With WC, we obtain for the (001) surface plane of VOF in P41212 (slab thickness = 7.6 Å) (remark: doubtful: it includes the strain energy of another functional's geometry) a surface energy per unit area of 1.34 J m⁻².
Calculations on the (100) surface of LaPt3Sb in I4mm (10.4 Å film) with r2SCAN+D3(BJ) yield a surface energy per unit area of 1.41 J m⁻².
Calculations on the (010) surface of Be2Zn3SSe4 in Cm (5.7 Å film) with HISS (remark: doubtful: it includes the strain energy of another functional's geometry) yield a surface energy per unit area of 0.46 J m⁻².
Calculations on the (111) surface plane of L12 ZrAl3 (slab thickness = 9.4 Å) with PET-OMat-S (machine-learned potential) yield a surface energy per unit area of 1.10 J m⁻².
Calculations on the (100) surface plane of SrLaGaO4 in I4mm (slab thickness = 5.8 Å) with HSE12 (remark: doubtful: it includes the strain energy of another functional's geometry) yield a surface energy per unit area of 1.27 J m⁻².
Calculations on the (100) surface plane of IrGe in Pnma (slab thickness = 11.1 Å) with SOGGA (remark: doubtful: it includes the strain energy of another functional's geometry) yield a surface energy per unit area of 2.47 J m⁻².
Calculations on the (100) surface of HfTaGe in I4/mmm (7.7 Å film) with HSE06 (remark: doubtful: it includes the strain energy of another functional's geometry) yield a surface energy per unit area of 2.56 J m⁻².
Calculations on the (001) surface plane of GdFeO3-type BiMnO3 (slab thickness = 5.4 Å) with PET-OMat-S (machine-learned potential) yield a surface energy per unit area of 0.47 J m⁻².